Relaxed structures from a DFT study of C on Si's site near the interface of Al2O3 on 4H-SiC(0001)

They can include metastable forms and reference structures, such as a clean host or a free molecule. Learned potentials proposed many of the starting structures, and made any amorphous part.

A periodic cell (Al100C151H8O162Si149, charge -2), relaxed in HSE06:
570
Lattice="10.6706 11.0892 0 -11.5242 11.0892 0 0.2194 0.2714 24.2736" pbc="T T T"
C -3.357 11.877 0.131
C 7.742 11.879 0.117
C -0.78 3.075 0.227
C -3.794 3.738 0.217
C -4.621 6.646 0.233
C 0.425 8.198 0.211
C -5.52 9.617 0.19
C 5.576 9.619 0.171
C -1.209 14.164 0.228
C -4.22 14.826 0.218
C -7.253 15.515 0.178
C 3.845 15.52 0.182
C -5.049 17.735 0.222
C 0.002 19.289 0.211
C -2.853 19.994 0.247
C 0.05 0.083 0.284
C -7.676 7.509 0.285
C 3.42 7.505 0.265
C -2.429 8.901 0.262
C -8.518 10.471 0.276
C 2.576 10.471 0.262
C -0.381 11.171 0.292
C -6.359 12.597 0.324
C 4.737 12.6 0.31
C 2.205 2.328 0.376
C 1.281 5.228 0.37
C -1.647 5.97 0.435
C 1.776 13.419 0.367
C 0.854 16.318 0.373
C -2.073 17.06 0.43
Si -2.5 2.512 0.799
Si -6.367 6.182 0.779
Si 4.729 6.181 0.767
Si -4.211 8.391 0.805
Si 6.885 8.393 0.789
Si -5.048 11.345 0.816
Si 6.048 11.346 0.802
Si -2.927 13.603 0.802
Si 0.45 1.832 0.89
Si -3.375 5.438 0.915
Si 1.697 7.007 0.872
Si -7.185 9.201 0.913
Si 3.911 9.2 0.895
Si -10.232 9.891 0.889
Si 0.866 9.891 0.888
Si -2.105 10.671 0.866
Si 8.995 10.674 0.851
Si 0.023 12.921 0.889
Si 5.17 14.349 0.852
Si -5.926 14.35 0.853
Si -3.803 16.531 0.91
Si 1.267 18.096 0.876
Si 2.626 4.047 1.007
Si -1.191 7.691 1
Si -8.043 12.153 0.991
Si 3.052 12.154 0.977
Si 2.198 15.135 1.007
Si -1.621 18.782 0.994
Si -0.399 4.732 1.064
Si -0.828 15.824 1.063
C -2.504 2.513 2.723
C -6.368 6.217 2.712
C 4.727 6.215 2.693
C -4.196 8.429 2.721
C 6.9 8.433 2.696
C 9.021 10.663 2.74
C -5.061 11.378 2.731
C 6.036 11.379 2.708
C -2.932 13.606 2.73
C 5.168 14.35 2.75
C 0.485 1.797 2.78
C -3.371 5.462 2.797
C 1.746 6.962 2.773
C -7.213 9.198 2.783
C 3.883 9.2 2.758
C -10.189 9.919 2.777
C 0.91 9.92 2.774
C -2.08 10.66 2.761
C -8.058 12.14 2.832
C 3.034 12.145 2.813
C 0.056 12.888 2.78
C -5.928 14.352 2.754
C 2.182 15.108 2.85
C -3.801 16.556 2.789
C 1.314 18.051 2.779
C -1.652 18.792 2.842
C 2.611 4.019 2.85
C -0.385 4.735 2.892
C -1.22 7.699 2.851
C -0.816 15.827 2.89
Si 5.178 7.94 3.346
Si -1.236 1.294 3.397
Si -2.107 4.222 3.442
Si -5.086 4.983 3.397
Si 3.044 5.756 3.42
Si -2.94 7.194 3.417
Si -5.917 7.939 3.365
Si -8.918 8.685 3.416
Si 2.189 8.688 3.42
Si -0.796 9.435 3.427
Si -3.784 10.154 3.385
Si 7.313 10.157 3.364
Si -6.759 10.904 3.419
Si 4.335 10.907 3.399
Si -9.775 11.64 3.423
Si 1.326 11.641 3.421
Si -1.661 12.388 3.4
Si -4.638 13.112 3.371
Si 6.458 13.104 3.372
Si -7.618 13.874 3.44
Si 3.479 13.868 3.437
Si -2.539 15.324 3.441
Si -5.515 16.084 3.392
Si 2.611 16.842 3.421
Si -3.377 18.293 3.416
Si -1.235 20.526 3.42
Si 0.905 3.504 3.467
Si 0.062 6.473 3.471
Si 0.475 14.596 3.466
Si -0.379 17.566 3.469
C 5.169 7.924 5.227
C 7.326 10.163 5.237
C -1.23 1.294 5.293
C 0.911 3.503 5.338
C -2.093 4.231 5.325
C 3.044 5.738 5.309
C 0.066 6.469 5.344
C -2.937 7.202 5.305
C -5.922 7.94 5.272
C -8.913 8.684 5.305
C 2.21 8.689 5.297
C -0.79 9.436 5.311
C -3.786 10.156 5.281
C -6.772 10.901 5.302
C 4.308 10.92 5.258
C -9.768 11.639 5.307
C 1.33 11.643 5.305
C -1.659 12.39 5.296
C -4.646 13.115 5.276
C 6.449 13.096 5.263
C -7.625 13.863 5.319
C 3.469 13.862 5.315
C 0.477 14.598 5.337
C -2.53 15.34 5.324
C -5.51 16.083 5.287
C 5.589 16.071 5.293
C 2.61 16.828 5.31
C -0.383 17.565 5.342
C -3.387 18.312 5.291
C -1.23 20.526 5.304
Si 0.472 1.777 5.938
Si 2.619 4.014 5.941
Si -0.378 4.738 5.949
Si -3.371 5.473 5.928
Si 4.751 6.24 5.925
Si -1.223 7.707 5.933
Si -4.218 8.434 5.92
Si 6.817 8.492 5.93
Si -7.202 9.172 5.922
Si 3.979 9.2 5.935
Si 0.938 9.907 5.934
Si -2.079 10.661 5.92
Si 8.997 10.657 5.918
Si 6.013 11.32 5.918
Si -5.064 11.39 5.914
Si -8.058 12.134 5.926
Si 3.047 12.127 5.924
Si 0.053 12.868 5.938
Si -2.949 13.616 5.929
Si 8.132 13.587 5.928
Si 5.191 14.327 5.92
Si -5.914 14.363 5.921
Si 2.191 15.094 5.938
Si -0.815 15.834 5.948
Si -3.809 16.602 5.928
Si 4.321 17.307 5.925
Si 1.326 18.051 5.946
Si -1.691 18.804 5.932
Si 0.473 21.002 5.933
Si 1.784 6.982 5.95
C 5.594 9.666 7.644
C 0.479 1.772 7.818
C 2.621 4.009 7.824
C -0.376 4.736 7.827
C -3.362 5.477 7.808
C 4.753 6.239 7.819
C 1.802 6.982 7.835
C -1.22 7.71 7.808
C -4.222 8.435 7.804
C 6.739 8.563 7.792
C -7.207 9.173 7.814
C 4.068 9.229 7.802
C 0.964 9.901 7.818
C -2.075 10.663 7.802
C 8.995 10.656 7.806
C 5.977 11.21 7.777
C -5.073 11.387 7.797
C -8.058 12.135 7.807
C 3.047 12.128 7.809
C 0.06 12.869 7.818
C -2.956 13.624 7.814
C 8.118 13.568 7.816
C 5.195 14.307 7.808
C -5.913 14.368 7.805
C 2.19 15.089 7.819
C -0.814 15.834 7.827
C -3.81 16.628 7.811
C 4.322 17.3 7.811
C 1.318 18.045 7.826
C -1.71 18.818 7.81
C 0.476 20.996 7.814
Si -0.829 2.988 8.428
Si 4.332 4.517 8.441
Si -1.655 5.987 8.443
Si -4.637 6.704 8.45
Si -2.511 8.934 8.435
Si -8.491 10.414 8.448
Si -0.341 11.128 8.428
Si -3.376 11.887 8.435
Si 4.775 12.538 8.436
Si -6.344 12.637 8.42
Si -9.334 13.371 8.444
Si 1.778 13.357 8.446
Si -1.239 14.097 8.433
Si 3.909 15.556 8.432
Si -2.102 17.095 8.445
Si 3.032 18.534 8.449
Si 0.016 19.275 8.446
Si -0.819 22.218 8.435
Si 1.346 5.245 8.46
Si 6.431 6.802 8.479
Si 3.535 7.521 8.473
Si 0.501 8.187 8.453
Si 8.482 8.959 8.458
Si -5.498 9.662 8.454
Si 2.706 10.395 8.467
Si 7.651 11.809 8.451
Si 6.883 14.844 8.455
Si -4.218 14.901 8.45
Si 0.901 16.314 8.453
C -0.826 2.988 10.303
C -1.641 6.006 10.313
C -4.633 6.708 10.331
C 0.49 8.169 10.347
C -2.523 8.943 10.312
C 8.554 8.941 10.341
C -0.366 11.121 10.306
C -3.406 11.875 10.329
C -6.346 12.646 10.292
C 4.754 12.633 10.311
C -1.255 14.08 10.311
C -7.194 15.584 10.334
C 3.903 15.577 10.323
C -2.066 17.095 10.317
C 3.027 18.535 10.343
C 0.051 19.256 10.338
C -0.8 22.206 10.317
C 1.328 5.212 10.368
C 3.469 7.46 10.375
C -5.513 9.656 10.358
C -8.488 10.428 10.353
C 2.62 10.427 10.376
C 7.688 11.867 10.35
C -9.326 13.373 10.353
C 1.772 13.373 10.354
C -4.201 14.895 10.362
C 6.898 14.885 10.373
C 0.905 16.299 10.354
C -5.058 17.805 10.376
C 5.584 9.676 10.709
Si 0.471 1.763 10.888
Si 2.629 4.01 10.94
Si -0.413 4.724 10.935
Si -7.222 9.167 10.946
Si 0.918 9.894 10.946
Si -2.093 10.663 10.894
Si 8.986 10.65 10.911
Si 0.049 12.854 10.891
Si -2.973 13.599 10.886
Si 8.133 13.581 10.886
Si 5.192 14.348 10.914
Si -5.9 14.365 10.909
Si 2.202 15.095 10.935
Si -0.829 15.82 10.934
Si 4.336 17.307 10.929
Si 0.475 20.973 10.942
Si -3.314 5.544 11.028
Si 4.765 6.232 10.958
Si 1.77 6.93 10.966
Si -1.233 7.727 10.952
Si -4.221 8.424 10.989
Si 3.916 9.187 11.023
Si -5.122 11.385 10.969
Si 5.976 11.369 11.044
Si -8.035 12.161 10.951
Si 3.069 12.153 10.955
Si -3.733 16.635 11.038
Si 1.322 18.013 10.954
Si -1.679 18.823 10.953
Si 6.837 8.452 11.085
H 0.5 1.722 12.364
H 0.063 12.805 12.367
H 4.303 17.285 12.419
O -0.551 4.638 12.516
H 4.713 6.165 12.452
O -2.018 10.751 12.529
O -3.103 13.543 12.549
O -0.903 15.742 12.519
O 2.788 4.021 12.624
O 1.835 6.871 12.634
O -1.35 7.905 12.605
O -4.185 8.3 12.588
O -7.35 9.257 12.602
O 0.85 9.708 12.595
O 9.093 10.719 12.551
O -5.354 11.427 12.598
O -7.887 12.254 12.631
O 3.195 12.265 12.638
O 8.043 13.524 12.556
O -5.902 14.289 12.585
O 5.174 14.318 12.588
O 2.355 15.122 12.619
O 1.416 17.967 12.62
O -1.734 18.966 12.618
O 0.468 20.771 12.589
O -3.12 5.735 12.652
O 6.983 8.163 12.666
O 3.617 9.26 12.696
O 5.795 11.672 12.715
O -3.44 16.705 12.682
Al -2.979 7.427 13.534
Al -6.855 10.834 13.461
Al 4.234 10.888 13.493
Al -7.484 14.019 13.54
Al 3.608 14.022 13.54
Al 2.05 8.531 13.641
Al -2.193 15.237 13.614
Al -3.325 18.464 13.59
Al -1.746 4.025 13.65
Al -0.926 9.453 13.665
Al -1.968 12.151 13.738
Al 6.456 13.336 13.67
Al -4.614 13.467 13.749
Al 1.6 19.578 13.653
Al -1.336 20.518 13.672
Al 9.155 12.109 13.757
Al 2.56 5.445 13.911
Al 2.117 16.513 13.916
O -0.743 2.583 14.138
O -1.23 13.731 14.127
O -0.651 11.13 14.427
O 10.494 11.102 14.416
O -3.368 3.725 14.562
O -2.39 8.904 14.604
O -8.366 10.141 14.595
O -3.575 12.122 14.592
O 7.574 12.095 14.636
O 4.662 13.041 14.648
O -6.381 13.06 14.632
O -3.79 14.86 14.604
O -2.758 19.957 14.639
O 3.94 4.405 14.723
O 2.883 7.095 14.727
O 2.709 10.211 14.658
O 3.496 15.496 14.725
O 2.451 18.174 14.718
O 0.494 8.813 14.767
O 0.079 19.872 14.772
O 1.281 4.542 14.949
Al -10 11.026 14.877
Al 1.062 11.047 14.882
O -9.492 12.739 14.913
O 1.546 12.761 14.91
O -1.325 5.162 15.047
Al 0.243 13.897 15.048
O 0.832 15.642 14.955
O -1.759 16.326 15.042
Al 0.723 2.789 15.059
O -5.955 10.487 15.139
O -3.44 6.807 15.23
O 5.143 10.487 15.161
O -3.875 17.898 15.268
Al -3.133 5.106 15.679
Al -3.558 16.218 15.731
Al -4.413 11.19 15.774
Al 6.687 11.188 15.794
Al 0.145 5.475 15.957
Al -0.289 16.579 15.973
Al -7.278 9.621 16.062
Al 3.804 9.634 16.077
Al -2.937 8.377 16.202
Al -6.789 12.463 16.23
Al 4.302 12.456 16.25
Al -3.362 19.469 16.227
Al -7.09 15.482 16.411
Al 4.005 15.47 16.406
Al 2.831 7.168 16.476
Al 2.411 18.25 16.473
O -0.129 2.39 16.644
O 0.958 6.893 16.595
Al 0.374 8.626 16.579
O -10.513 10.66 16.63
O 0.564 10.668 16.638
O -0.597 13.491 16.642
O 0.544 17.982 16.616
Al -0.05 19.71 16.593
O -6.567 8.012 16.82
O 4.517 8.016 16.836
O -5.307 15.469 16.775
O 5.787 15.46 16.753
O -8.785 8.88 16.851
O 2.297 8.883 16.867
O -3.731 10.016 16.888
O 7.37 10.01 16.903
O -5.131 12.473 16.892
O 5.963 12.472 16.9
O -7.629 11.122 17.029
O -1.389 8.465 17.145
O 3.471 11.123 17.076
O -7.478 13.86 17.131
O 3.61 13.859 17.139
O -1.811 19.545 17.17
O -2.228 5.051 17.305
O 3.242 5.536 17.262
O -2.63 16.161 17.324
O 2.822 16.625 17.262
Al 0.238 0.937 17.558
O 0.34 4.71 17.627
Al -0.212 12.037 17.551
O -0.082 15.798 17.634
Al -1.064 3.567 17.741
O -3.805 7.449 17.707
Al -4.69 14.037 17.697
Al 6.42 14.04 17.681
O -4.236 18.543 17.727
Al -1.495 14.667 17.76
Al -9.175 10.433 17.863
Al 1.9 10.441 17.873
O -3.01 13.731 18.1
O 8.1 13.71 18.082
Al -5.466 7.785 18.196
Al 5.621 7.784 18.206
Al -2.471 6.456 18.347
Al 1.872 5.166 18.408
O -9.681 12.177 18.384
O 1.392 12.192 18.387
Al 1.45 16.257 18.409
Al -2.885 17.573 18.364
O -1.464 11.249 18.536
O 9.662 11.232 18.545
O 0.573 9.06 18.641
Al -8.25 13.195 18.571
Al 2.837 13.193 18.573
O 0.162 20.153 18.637
Al -3.958 10.316 18.675
Al 7.125 10.308 18.686
O -5.54 9.483 18.889
O 5.543 9.484 18.895
Al -1.203 9.038 18.966
Al -1.618 20.156 18.984
O -0.477 2.632 19.242
O 2.367 3.549 19.197
O 1.941 14.642 19.203
O -0.913 13.732 19.254
O -1.29 7.22 19.407
O -8.387 9.985 19.351
O 2.677 10.007 19.373
Al -2.386 12.563 19.403
Al 8.721 12.551 19.395
O 5.735 14.549 19.358
O -5.371 14.55 19.369
O -1.705 18.326 19.43
O -5.736 6.463 19.515
O 5.356 6.459 19.519
O -6.927 12.276 19.485
O 4.163 12.28 19.492
O -2.897 9.305 19.614
O 8.198 9.306 19.617
O -4.159 11.9 19.552
O 6.946 11.897 19.551
O 1.689 6.426 19.684
Al -6.779 10.467 19.675
Al 4.298 10.47 19.669
O 1.27 17.518 19.685
O -2.972 5.503 19.763
Al 1.777 8.415 19.843
O -3.396 16.604 19.768
Al 1.359 19.505 19.845
Al -4.629 5.113 19.946
Al -5.053 16.208 19.948
Al 1.004 2.839 20.116
Al 0.575 13.929 20.117
Al -5.614 13.141 20.462
Al 5.485 13.142 20.454
O -7.72 8.119 20.623
O 3.382 8.125 20.596
Al -1.677 6.284 20.92
Al -2.097 17.379 20.93
O -0.888 9.696 20.978
O -10.011 12.459 21.047
O -1.312 20.79 20.959
Al -6.666 6.885 21.063
Al 4.423 6.889 21.066
O 1.079 12.461 21.053
O 0.678 4.176 21.202
O -1.918 12.246 21.206
O 9.187 12.246 21.202
O 0.254 15.268 21.204
Al 1.499 5.809 21.43
Al -2.58 9.188 21.416
Al 8.522 9.189 21.414
O -6.583 10.317 21.44
O 4.51 10.319 21.434
Al 1.079 16.898 21.431
O 1.37 9.06 21.532
Al -0.381 11.355 21.502
Al 10.723 11.354 21.498
O 0.945 20.175 21.529
O 3.419 5.467 21.608
O -7.112 13.64 21.615
O 3.989 13.649 21.613
O 2.997 16.559 21.61
O -0.087 6.837 21.73
O -2.822 7.397 21.707
O -0.501 17.932 21.736
O -3.242 18.49 21.717
O -4.653 5.147 21.783
O -4.324 13.428 21.795
O 6.774 13.43 21.788
O -5.076 16.235 21.784
O -5.37 7.871 21.863
O 5.73 7.873 21.852
O -1.855 4.693 22.017
Al 3.027 9.327 22.038
O -3.834 10.356 21.974
O 7.268 10.357 21.967
O -2.278 15.785 22.019
Al -8.067 9.327 22.051
Al -8.551 12.53 22.14
Al 2.551 12.536 22.131
Al -3.271 12.03 22.39
Al 7.827 12.031 22.38
Al -3.444 3.955 22.527
Al -0.016 8.521 22.535
Al -5.348 9.589 22.501
Al 5.751 9.592 22.487
Al -3.869 15.047 22.528
Al -0.431 19.613 22.537
Al -4.211 6.782 22.579
Al -7.59 15.151 22.627
Al 3.511 15.154 22.629
Al -4.639 17.873 22.573
Al -0.261 4.22 22.746
Al -0.685 15.309 22.748
O -8.333 10.961 23.047
O 2.748 10.962 23.032
O 3.529 8.044 23.124
O -7.562 8.058 23.148
O -1.749 9.133 23.137
O -11.122 11.444 23.145
O -2.159 20.237 23.124
O 2.603 2.814 23.193
O 1.222 5.267 23.23
O -0.056 11.436 23.152
O 2.174 13.91 23.185
O 0.798 16.356 23.232
H -6.165 12.862 23.505
H 4.933 12.873 23.491
H -1.375 6.289 23.621
H -1.802 17.378 23.616
